DFT results

bare α-Al2O3(0001), etch step *Al + *OH + HF(g) → *Al-F + H2O(g) (HF turning OH into H2O; once the site has reacted with 1 HF), 1.37 nm² cell / RPBE//r²SCAN+rVV10 (remark: not checked against measurements; a barrierless path may exist; a higher saddle may lie on the way; a lower path may exist; a surface atom is also pulled from its site; the saddle covers only a later part of the step) / E(TS) − E(adsorbed state) 1.40 eV / TS energy relative to separated reactants 1.02 eV
amorphous SiO2 with 4.1 OH per 100 Å² of surface, reaction Ru(chd)(CO)3 → Ru(chd)(CO)2* + CO (Ru(chd)(CO)3 = tricarbonyl(1,3-cyclohexadiene)ruthenium) at a full inhibitor layer of acetic acid (bound by AcOH + OH* → C2H3O2* + H2O; 3.4 per nm²), less one molecule per cell,, 1.45 nm² cell, gas at 10 Pa / transition-state theory on ωB97M-V//r²SCAN+rVV10 (remark: not checked against measurements; one patch of a glass that a learned potential made; the slab has a lower form; with estimated vibrations) / log10(net TOF / s⁻¹) at 150 °C, without competing reactions -8.4 / log10(net TOF / s⁻¹) at 250 °C, without competing reactions -6.8 / log10(net TOF / s⁻¹) at 350 °C, without competing reactions -5.6
unmodified molybdenum (110), ordered monolayer of the carboxylic acid C13H10O2 (R-COOH → RCOO* + ½ H2, R = biphenyl-4-yl), 4.77 molecules per nm², 2 per cell / rev-vdW-DF2 / average number of bonds formed with the substrate 2.5 per molecule / average O–Mo bond length (molecule–surface) 2.19 Å
amorphous In-Ga-Zn oxide (In:Ga:Zn = 3:1:1), O atom (of a hydroxyl; neighbours In at 2.28 Å (which has 6 O), In at 2.30 Å (6 O), In at 2.31 Å (6 O); H at 0.977 Å; 0.98 Å from the defect) at interstitial H (charge +1; as a hydroxyl; nearest metals In at 2.6 Å, Zn at 2.7 Å, In at 2.7 Å, Ga at 2.7 Å and In at 2.8 Å) / DFT-r2SCAN (remark: not checked against measurements; a learned potential made the glass; without the cell's charged background, about 0.2 eV higher per unit of positive charge; with the core hole its sign may differ) / O 1s binding energy shift in the initial-state approximation, relative to the O mean in the pristine film 1.38 eV / initial-state O 1s core-level shift (CLS) from the same atom's binding energy in the pristine structure 1.28 eV
formation of IrH(CH2CHCH2)(OH)(CO)3 from Ir(CH2CHCH2)(CO)3 and H2O by gas-phase oxidative addition / transition-state theory with Eckart tunneling on r²SCAN-D4//ωB97X-D3(BJ) (remark: the same calculation in ωB97M-V missed its lab check on rates; may be far slower at low pressure) / log10 of the bimolecular rate constant in cm³/(molecule·s) at 100 °C (high-pressure limit) -36.7 / log10 of the bimolecular rate constant in cm³/(molecule·s) at 200 °C (high-pressure limit) -31.8 / log10 of the bimolecular rate constant in cm³/(molecule·s) at 300 °C (high-pressure limit) -28.5 / log10 of the bimolecular rate constant in cm³/(molecule·s) at 400 °C (high-pressure limit) -26.2
Rh(111) (clean surface), N atom (bonded to H and 2 C, and to Rh of the surface) of intact adsorbed pyrrole, coverage 1.01 per nm² / r²SCAN ΔSCF on r²SCAN+rVV10 geometries (remark: not checked against measurements) / core-level N 1s binding-energy shift (relative to N bonded to H and 2 C in gaseous pyrrole, after adding the adsorbate-free surface's work function) -0.83 eV / initial-state part of the N 1s shift (relative to N bonded to H and 2 C in gaseous pyrrole, after adding the adsorbate-free surface's work function) 2.25 eV / final-state (screening) part of the N 1s shift (relative to N bonded to H and 2 C in gaseous pyrrole, after adding the adsorbate-free surface's work function) -3.08 eV
rutile TiO2 with 1 Sn for Ti in 8 formula units, (110) film clamped to the lattice of SnO2, space group Cm, the ideal rutile cell's axes a ≤ b / PBEsol on r²SCAN+rVV10 geometries (remark: not checked against measurements) / site-averaged aa component of the O Born effective charge tensor -2.74 e / average Born dynamical charge of O along b -2.74 e / mean O Born charge Z* parallel to the c axis -3.05 e
4H-SiC (space group P6_3mc), F_{i}–F_{i}, 4H polytype, charge -1, spin 1/2, about Cs symmetry, nucleus: C with 4 Si at 1.85 to 1.89 Å, 2.7 Å from the atom with the most spin / DFT-HSE06 (remark: this charge is never the stable one) / isotropic ¹³C hyperfine coupling constant 9.42 MHz / b(¹³C) (where A∥ = a + 2b) 1.78 MHz / N↑ − N↓ in the atom's Voronoi cell 0.014 electrons / s-projected spin magnetization within the atom's PAW sphere 0.001 electrons / local p-channel spin population (PAW-sphere projection) 0.006 electrons
monoclinic P21/c ZrO2 doped with 6.25% Si on the cation sites, stress-free, one quasi-random Zr30Si2O64 cell / r²SCAN+rVV10 / mean Z* of Si 3.88 e / mean Z* of Zr 5.27 e / mean Z* of O -2.59 e
anatase TiO2 co-doped with 2 La substituting for Ti and 2 interstitial Li per 8 formula units, lowest arrangement found, stress-free / HSE06 on r²SCAN+rVV10 geometries (remark: the same calculation in r2SCAN+rVV10 missed its lab check; the anatase cell is partly reconstructed; these methods wrongly put other TiO2 phases below rutile) / energy with the rutile phase taken as zero -189.4 meV per formula unit
amorphous In-Ga-Zn-O (In:Ga:Zn = 2:1:2), mean spectrum of 8 random O atoms, defect-free, quenched sample 4, 1 eV broadening, energy scale calibrated to ZnO's measured peak / LAK with a full core hole on r²SCAN geometries (remark: such values missed their lab check; a learned potential made the glass) / O K-edge onset energy (σ = 0.25 Mb) 531.74 eV / center of gravity of the O K-edge absorption from 528 to 548 eV 538.39 eV / O K-edge XAS peak position (1st of 2 peaks) 534.2 eV / energy of the 2nd of 2 peaks in the O K-edge XANES 537.9 eV
elementary step CHCHCHCHC* → CCHCHCHC* + H* on Si-terminated MoSi2(10-11) (hexagonal phase) / harmonic transition-state theory on RPBE//rev-vdW-DF2 / decadic logarithm of the forward rate coefficient in s⁻¹ at 200 °C -4.4 / decadic logarithm of the forward rate coefficient in s⁻¹ at 300 °C -1.2 / decadic logarithm of the forward rate coefficient in s⁻¹ at 400 °C 1.0 / log10 kb (s⁻¹ per site, unit coverages) at 300 °C 0.2
Si(100)-(2×1):H,NH2 (one of each per dimer, NH2 at the same end of every dimer in a row), band of the Si-N stretch of NH2 bonded to Hf and Si (one mode per cell) at the reacting site after the step N-H* + HfCl4 → N-HfCl3* + HCl, 1.2 nm² cell / r²SCAN+rVV10 (remark: not checked against measurements; this method's intensities are noisy on Si and Ge, and weak ones by twofold or more; the product may have lower forms) / IR band intensity per simulation cell (electric field along the surface normal) 15 km/mol
rutile-structured TiO2 with 1 aluminum substituted for titanium and 1 interstitially incorporated hydrogen per 8 formula units, lowest arrangement found, (110) film clamped to the lattice of MoO2, space group P1, the ideal rutile cell's axes a ≤ b / DFT (LDA) (remark: not checked against measurements) / length of lattice vector a 4.643 Å / b 4.766 Å / unit cell parameter c 2.758 Å / volume per f.u. 30.49 Å³ / max(abs(α − 90°), abs(β − 90°), abs(γ − 90°)) 2.0 degrees
polar orthorhombic (Pca21) Hf0.5Zr0.5O2 with Mg on 3.12% of the cation sites and compensating vacancies on 1.56% of the O sites, (001) film at +3% biaxial strain, one quasi-random Zr16Hf15MgO63 cell / r²SCAN+rVV10 (remark: not checked against measurements) / mean strain-clamped static permittivity, electronic plus ionic 26.8 / clamped out-of-plane dielectric constant of the film (static) 28.0 / mean optical dielectric constant 4.80 / ε11^S (static, a = long axis) 21.0 / strain-clamped static dielectric constant εbb 31.3 / static relative permittivity εr along the polar c-axis at constant strain 28.0
dissociation of adsorbed TiH(NH2)F into adsorbed Ti(NH2)F and H on the N/Ti-terminated TiN(100) surface / r²SCAN+rVV10//rev-vdW-DF2 (remark: this method puts whole depositions too far uphill) / ΔE_rxn (species adsorbed separately) 0.73 eV
a-InGaZnO4 model prepared by cooling at 3 K/ps, O atom (bonded to 2 Ga and 1 Zn; to 3 Ga and 1 Zn without the defect; 3.03 Å from the defect) at an O vacancy holding one H (charge +1; as H on metal; the missing O was bonded to 2 In and 1 Ga; nearest metals Ga at 1.9 Å, In at 2.0 Å, In at 2.4 Å, Ga at 3.3 Å and Zn at 3.4 Å) / LAK on r²SCAN geometries (remark: such values missed their lab check; a learned potential made the glass) / ¹⁷O quadrupole coupling C_Q (eQV_zz/h) 3.17 MHz
the reaction CH3* + O* → CH2* + OH* on Ni(111) / harmonic transition-state theory on rev-vdW-DF2 (remark: this method missed its lab check on barriers) / log10 of the forward rate constant in s⁻¹ at 200 °C, per site at unit coverages 0.6 / log10 of the forward rate constant in s⁻¹ at 300 °C, per site at unit coverages 2.8 / log10 of the forward rate constant in s⁻¹ at 400 °C, per site at unit coverages 4.3 / log10 kb (s⁻¹ per site, unit coverages) at 300 °C 4.5
anion dissociation (GeH2Cl2⁻ → GeHCl2⁻ + H, gas phase) / ωB97M-V//ωB97X-D3(BJ) (remark: not checked against measurements) / energy of dissociation at 0 K 1.31 eV
Si-doped polar orthorhombic Hf0.5Zr0.5O2 (Pca2₁) with Si on 6.25% of cation sites, stress-free, one quasi-random Hf15Zr15Si2O64 cell, single domain, axis 1 the long one and 3 along the polarization as counted from fluorite / r²SCAN+rVV10 (remark: not checked against measurements; uncertain, as one strain is very soft) / d33 -3.2 pm/V / d31 -6.1 pm/V / d32 -1.2 pm/V / d15 -14.8 pm/V / d24 9.2 pm/V
amorphous Si3N4 with 4.3×10¹⁴ cm⁻² NH2 and 4.3×10¹⁴ cm⁻² NH, reaction [C5H9O2]* + Ru(EtCp)2 → EtCp* + [C5H9O2]Ru(EtCp) (Ru(EtCp)2 = bis(ethylcyclopentadienyl)ruthenium) at a full inhibitor layer of pivalic acid (bound by tBuCOOH + NH2* → C5H9O2* + NH3; 3.4 per nm²), 1.16 nm² cell, gas at 10 Pa / transition-state theory on optB88-vdW//r²SCAN+rVV10 (remark: not checked against measurements; from a constrained structure, not a true saddle; its edge-sharing tetrahedra may be unusually reactive; one patch of a glass that a learned potential made; other bonds change too; the final products' energy is unknown; the slab has a lower form; with estimated vibrations) / log10(net TOF / s⁻¹) at 150 °C, without competing reactions -101.1 / log10(net TOF / s⁻¹) at 250 °C, without competing reactions -82.0 / log10(net TOF / s⁻¹) at 350 °C, without competing reactions -69.1
Al-terminated θ-CuAl2(110)/N/Al2-terminated θ-CuAl2(110) junction with 11.5 N atoms/nm², listed from the bottom up, close-packed rows parallel / r²SCAN + Landauer transport (remark: this method missed its lab check on sharp joins of pure metals; an idealized interface) / ASR (area-specific resistance) 6.32 fΩ m² / mean electron reflection probability 84.9 % / ballistic Landauer conductance per unit area 0.1344 ×10¹⁵ S/m²
CH2C(CH)N(a) → CH2CN(a) + CH(a) at the Si-terminated TaSi2(10-12) surface / harmonic transition-state theory on RPBE//rev-vdW-DF2 / decadic logarithm of the forward rate coefficient in s⁻¹ at 200 °C 6.0 / decadic logarithm of the forward rate coefficient in s⁻¹ at 300 °C 7.3 / decadic logarithm of the forward rate coefficient in s⁻¹ at 400 °C 8.2 / log10 kb (s⁻¹ per site, unit coverages) at 300 °C 8.0
ionizing collision of an electron with a free BH(AsH3) molecule producing B(AsH3) + H⁺ + 2e / ωB97M-V//ωB97X-D3(BJ) (remark: not checked against measurements; a ground state's spin is unsure; a species has a lower, rearranged form; the neutral has a lower form) / minimum energy thermochemically required for the reaction at 0 K 16.97 eV
an O vacancy near the interface of SiO2 on 4H-SiC(1-100), 4.6 Å into the amorphous SiO2 from interface 2, at a site bonded to 2 Si / HISS (remark: one site in one model; the same calculation in HSE06 missed its lab check) / Et − Ev (+1/0), 4H-SiC 2.57 eV
bare amorphous HfO2, reaction [C2H6N]* + MoO2Cl2 → Cl* + [C2H6N]MoO2Cl at a full inhibitor layer of (dimethylamino)trimethylsilane (bound by SiMe3(NMe2) → SiC3H9* + C2H6N*; 0.8 per nm²), 1.19 nm² cell / HSE06-D3(BJ)//r²SCAN+rVV10 (remark: not checked against measurements; in the adsorbed product the ligand only bridges to the surface; one patch of a glass that a learned potential made) / energy of the adsorbed products relative to the separated reactants -0.76 eV
N dangling bond (backed by three Ga) near the interface of Al2SiO5 on GaN(0001), 1.2 Å into the GaN from interface 2, the N face, (000-1), of GaN against Al2SiO5 / DFT-HSE06 (remark: one site in one model; this method missed its lab check) / isotropic 14N hyperfine parameter at the most spin-polarized atom in charge state +1 17.4 MHz
the reaction SiCl2I2* → SiCl2I* + I* on Si-terminated ZrSi2(021) (axes c < a < b) / RPBE//rev-vdW-DF2 (remark: the saddle is mainly another motion than the bond's breaking; the reactant is unbound in this method, so this means little; the top lies below the separated reactants or products) / activation barrier relative to the adsorbed reactant -0.19 eV
vacant O site near the boundary between non-crystalline Al2O3 and non-crystalline In3GaZn2O8, 2.6 Å into the amorphous In3GaZn2O8 from interface 1, total charge +2, reaction: among the atoms of H in the O vacancy + H on a nearby anion, a step that breaks In-H, Zn-H and O-H and forms In-H and O-H / r²SCAN + transition-state theory with a kT/h prefactor (remark: one path at one site in one model; a more direct path may be much lower; not checked against measurements) / log10 kf (kf in s⁻¹, ZPE-corrected) at 125 °C -7.9 / log10 kf (kf in s⁻¹, ZPE-corrected) at 400 °C 0.9 / log10 kr (s⁻¹, ZPE-corrected, T = 125 °C) -7.9 / log10 kr (s⁻¹, ZPE-corrected, T = 400 °C) 0.8
Si0.5Ge0.5(100)(2×1) with one H per dimer atom, etch step (*Ge)(*Si)SiF2 + HF(g) → (*Si)SiF3 + *GeH (HF breaking the Si-Ge back bond; once the site has reacted with 1 HF), at a site where one Si atom starts bonded to F at 1.60, F at 1.60, Si at 2.35, Ge at 2.38 Å, 1.22 nm² cell / r²SCAN+rVV10 (remark: this method missed its lab check on barriers; one random arrangement of the alloy) / E(TS) − E(adsorbed state) 1.32 eV / TS energy relative to separated reactants 1.12 eV / reverse activation energy 2.24 eV / maximum energy climb along the reaction path, from any state to a later one 1.32 eV
O-atom loss on electron ionization of gaseous CoOI2 (products: CoI2⁺ + O + 2 e⁻) / ωB97M-V//ωB97X-D3(BJ) (remark: not checked against measurements; a ground state's spin is unsure) / minimum energy thermochemically required for the reaction at 0 K 11.31 eV
wurtzite GaN with Sc on 50% of the cation sites, (0001) film at -2% biaxial strain, one quasi-random Ga24Sc24N48 cell / r²SCAN+rVV10 (remark: not checked against measurements) / unit-cell dimension a 3.315 Å / c lattice parameter 5.258 Å